Simulation summary

When BaAsTeO₆ (space group P312) is calculated with r²SCAN, the formation energy is -1.6 eV atom⁻¹.
When GeVO(PO₄) (space group P1̄) is calculated with r2SCAN+U, the formation energy is -2.2 eV atom⁻¹.